Calculated properties

formula  system  functional  remark  result
a-Ga-Zn-O (cation ratio Ga:Zn = 2:1)  Ga atom (bonded to 4 O; 3.57 Å from the defect) at interstitial H (charge +1; as a hydroxyl; nearest metals Ga at 2.4 Å, Ga at 2.6 Å, Zn at 2.6 Å, Ga at 2.6 Å and Zn at 3.2 Å)  LAK on r2SCAN geometries  such values missed their lab check; a learned potential made the glass  ⁷¹Ga quadrupole coupling constant (C_Q) -14.4 MHz
amorphous phase of In-Ga-Zn-O with 3:2:1 cation stoichiometry  Ga atom (bonded to 4 O; 3.77 Å from the defect) at interstitial H (charge -1; as a hydroxyl; nearest metals Ga at 2.6 Å, In at 2.7 Å, In at 2.8 Å, In at 3.0 Å and In at 3.4 Å)  LAK on r2SCAN geometries  such values missed their lab check; a learned potential made the glass; it may ionize in a larger cell; metals trap two of the electrons, and in HSE06 such forms are almost never as stable as charge +1  ⁷¹Ga quadrupole coupling constant (C_Q) 15.4 MHz
glassy Ga2O3  Ga atom (bonded to 5 O; 3.42 Å from the defect) at interstitial H (charge -1; as a hydroxyl; nearest metals Ga at 2.4 Å, Ga at 2.4 Å, Ga at 2.9 Å, Ga at 3.3 Å and Ga at 3.4 Å)  r²SCAN  such values missed their lab check; a learned potential made the glass; metals trap two of the electrons; includes a lasting rearrangement of the glass; the sign means little, as η is near 1  ⁷¹Ga quadrupole coupling constant (C_Q) 17.5 MHz; asymmetry η_Q of the quadrupole coupling tensor 0.92
amorphous In-Ga-Zn oxide (In:Ga:Zn = 1:4:1)  Ga atom (bonded to 4 O; 3.96 Å from the defect) at an O vacancy holding one H (charge +1; as H on metal; the missing O was bonded to 2 Ga and 1 Zn; nearest metals Ga at 1.7 Å, Ga at 2.2 Å, Zn at 2.7 Å, Ga at 2.9 Å and Ga at 3.5 Å)  HSE06 on r2SCAN geometries  such values missed their lab check; a learned potential made the glass; the sign means little, as η is near 1  ⁷¹Ga quadrupole coupling constant (C_Q) -18.5 MHz